Simulation summary

When Ti_Nb in NbRh (P4/mmm, no. 123) (1-in-16 replacement) is calculated with r2SCAN (remark: doubtful), the substitution energy is -0.54 eV. We ran N12 on neutral Bi_Ag in AgBiSBr2 (Cmcm, no. 63) (30-site supercell) (remark: doubtful) and found that its total spin moment m_s of the cell is 0.328 Bohr magnetons and its maximum site-projected spin moment is 0.097 Bohr magnetons. When a (11-20)-oriented CaYPd4Al2 surface (P-6m2, no. 187) (film thickness 8.6 Å) is calculated with PBEsol, the surface energy γ is 1.36 J m⁻². When Hf2PtGa2 (C2/m, no. 12) is calculated with SG4 (remark: doubtful: it includes the strain energy of another functional's geometry), the formation energy is -0.76 eV/atom. When Al5S8 (F-43m, no. 216) is calculated with SevenNet-0 (machine-learned potential), the V/N is 18.9 Å³ per atom. When Ga2AlP3 (I-4m2, no. 119) is calculated with PET-OMAD-S (machine-learned potential), the V/N is 20.2 Å³ per atom. When the (0001) surface of Li2NiO2 (P-3m1) (14.8 Å film) is calculated with LAK, the E_vac − E_CBM is 1.18 eV. When V2Sn (I4/mmm) is calculated with MS0 (remark: doubtful: it includes the strain energy of another functional's geometry), the formation energy is -0.16 eV/atom. When Hf2Ta2S3Se5 (Pm, no. 6) is calculated with rev-vdW-DF2, the V/N is 22.2 Å³ per atom. We ran HSE06 on a (001)-oriented Mn4CuS8 surface (F-43m, no. 216) (film thickness 13.8 Å) (remark: not the ground state; doubtful: it includes the strain energy of another functional's geometry) and found that its surface energy γ is 0.24 J m⁻². We ran PBEsol on a (001)-oriented UGeO4 surface (I41/a, no. 88) (film thickness 5.5 Å) and found that its net magnetic moment μ is 0.33 μB/atom. When a (010)-oriented Ba2InPbP surface (P21/m, no. 11) (film thickness 4.7 Å) is calculated with r²SCAN+SOC, the ionization potential (IP) is 2.39 eV.